Ta3NbRu (C2/m), 99Ru Mössbauer spectrum | r2SCAN | Ru isomer shift relative to Ru metal 0.00 mm/s | nuclear quadrupole coupling constant of ruthenium -0.33 mm/s | electric field gradient Vzz at Ru -4.25 ×10²¹ V/m² | electric field gradient asymmetry η at the ruthenium nucleus 0.01
PrRu2B2 (Fddd, no. 70), recoil-free γ-ray resonance absorption by ruthenium-99 | r2SCAN | Ru isomer shift relative to Ru metal 0.00 mm/s | nuclear quadrupole coupling constant of ruthenium 0.95 mm/s | electric field gradient Vzz at Ru 12.2 ×10²¹ V/m² | electric field gradient asymmetry η at the ruthenium nucleus 0.56
Y3Zr3RuBi2 (P-62m, no. 189), recoil-free γ-ray resonance absorption by ruthenium-99 | r2SCAN+rVV10 | Ru isomer shift relative to Ru metal 0.30 mm/s | nuclear quadrupole coupling constant of ruthenium 0.28 mm/s | electric field gradient Vzz at Ru 3.65 ×10²¹ V/m² | electric field gradient asymmetry η at the ruthenium nucleus 0.00
Ti6Fe5Ru (Immm, no. 71), recoil-free γ-ray resonance absorption by ruthenium-99 | r2SCAN | Ru isomer shift relative to Ru metal 0.19 mm/s | nuclear quadrupole coupling constant of ruthenium 0.05 mm/s | electric field gradient Vzz at Ru 0.60 ×10²¹ V/m² | electric field gradient asymmetry η at the ruthenium nucleus 0.60
Ta2RuPtSn2 (I-42d, no. 122), recoil-free γ-ray resonance absorption by ruthenium-99 | r2SCAN | Ru isomer shift relative to Ru metal -0.05 mm/s | nuclear quadrupole coupling constant of ruthenium 0.08 mm/s | electric field gradient Vzz at Ru 1.04 ×10²¹ V/m² | electric field gradient asymmetry η at the ruthenium nucleus 0.00
Y2MgRu2 (Immm, no. 71), recoil-free γ-ray resonance absorption by ruthenium-99 | r2SCAN | Ru isomer shift relative to Ru metal 0.14 mm/s | nuclear quadrupole coupling constant of ruthenium 0.20 mm/s | electric field gradient Vzz at Ru 2.52 ×10²¹ V/m² | electric field gradient asymmetry η at the ruthenium nucleus 0.52
TiCoRuAl (F-43m), 99Ru Mössbauer spectrum | r2SCAN | Ru isomer shift relative to Ru metal -0.15 mm/s | nuclear quadrupole coupling constant of ruthenium 0.00 mm/s
ScRu2IrC (P4/mmm, no. 123), recoil-free γ-ray resonance absorption by ruthenium-99 | r2SCAN | Ru isomer shift relative to Ru metal -0.37 mm/s | nuclear quadrupole coupling constant of ruthenium 0.26 mm/s | electric field gradient Vzz at Ru 3.42 ×10²¹ V/m² | electric field gradient asymmetry η at the ruthenium nucleus 0.03